Crystal & Space group & Case & Functional & Remark & Computed electronic band gap [eV] & observed \\
\hline
monoclinic Ir2TiO5 & Cc & - & HSEsol & - & 2.04 & - \\
monoclinic Sn3Cu2SiN4 & P21 & - & r²SCAN+rVV10 & - & 0.00 & - \\
hexagonal AlGa5As6 & P63cm & - & HSE06 & - & 1.51 & - \\
hexagonal PtCs2Ge3 & P-62m & - & HSE06 & - & 0.00 & - \\
orthorhombic Mg10Bi2Te7 & Imm2 & - & HSE06 & - & 2.11 & - \\
triclinic Mn7Bi5O18 & P-1 & - & r²SCAN & - & 0.83 & - \\
tetragonal CrCl2 (chromium(II) chloride) & I41/a & - & r²SCAN+rVV10 & - & 1.28 & - \\
rhombohedral CrF3 (chromium(III) fluoride) & R-3c & - & PBE0 & - & 6.02 & - \\
triclinic Ir2InCo2NaS8 & P-1 & - & r²SCAN+rVV10 & - & 0.07 & - \\
rhombohedral InAuZn2O4 & R-3m & - & DD-r²SCANH with spin-orbit coupling & - & 1.58 & - \\
In3AlO6 & Ia-3 & no spin & r²SCAN+U & - & 2.14 & - \\
monoclinic Al3InN4 & P21 & - & r²SCAN & - & 3.00 & - \\
AgTaS3 & Pnma & - & G0W0 with spin-orbit coupling & - & 1.20 & - \\
orthorhombic PdTi2BaAs4 & Cmcm & - & r²SCAN & - & 0.00 & - \\
orthorhombic HfGdLiO4 & Pnma & - & r²SCAN & - & 4.89 & - \\
tetragonal In2Mn3Cr3 & P-4m2 & - & r²SCAN & - & 0.00 & - \\
TbInSb2 & P3m1 & - & r²SCAN+rVV10 & 4f levels left out & 0.00 & - \\
CsBi5Fe6O17 & C2 & - & r²SCAN+rVV10 & - & 1.60 & - \\
trigonal Fe2Ni4Ca2K3O16 & P-3m1 & - & r²SCAN & - & 0.00 & - \\
Be3Al2C3 & R-3m & - & HSE06 & - & 1.84 & - \\
tetragonal MgAg2I4 & I-42m & - & HSE06 & - & 3.44 & - \\
Cu3In2Ga3P2S6 & I-43m & - & HSE06 & - & 1.88 & - \\
orthorhombic MnAg2Se3S & Pmn21 & - & r²SCAN+rVV10 & - & 0.00 & - \\
monoclinic SbOBF4 & P21 & - & r²SCAN+rVV10 & - & 4.89 & - \\
fluorite-type magnesium fluoride & - & - & HSE06 & - & 8.70 & MgF2 (P42/mnm): optical gap = 11.8 eV (single crystal) \\
rhombohedral FeCu3La4O12 & R-3 & - & r²SCAN+U & - & 0.62 & - \\
pseudowollastonite-type barium germanate & C2/c & - & r²SCAN & - & 4.29 & - \\
tetragonal Th3LiSbO5 & P4/nmm & - & r²SCAN & - & 0.73 & - \\
orthorhombic MnSrO2 & Pnma & - & r²SCAN+U & - & 2.28 & - \\
orthorhombic PtOF2 & Pnnm & - & r²SCAN+rVV10 & - & 1.30 & - \\
orthorhombic Hf3N4 (hafnium(IV) nitride) & Pnma & - & r²SCAN & - & 1.18 & Hf3N4 (cubic Th3P4 type, I-43d): band gap = 1.8 eV (nearly direct; spectroscopy combined with theory, soft X-ray spectroscopy) \\
monoclinic Li2CuO2 (lithium cuprate) & C2/m & - & HSE06 & - & 3.65 & - \\